Computed values

Within RPBE, S at the coincidence interface of Ru(0001) with Ti(0001) (one solute atom per 1.01 nm², matched at 16:13 surface cells, rotated by 13.9°, Ti strained by 2.2% and 2.2%) (remark: not checked against measurements; an idealized interface, with no sites tried inside the Ti) is found to have a min E$_{seg}$ vs. substitutional solute in bulk Ru (E$_{seg}$ < 0: segregation favored) of -2.66 eV. Al at the Ru(0001)/N-terminated WC-type TaN(0001) coincidence interface (most compressed Ru site, solute density 1/1.01 nm⁻², coincidence cell 16:13, twist 13.9°, ε(TaN) = 2.2%, 2.2%) was studied in r2SCAN (remark: not checked against measurements; an idealized interface, with no sites tried inside the TaN), where its energy of the segregated solute minus that of the solute on a substitutional site in bulk Ru equals -0.83 eV.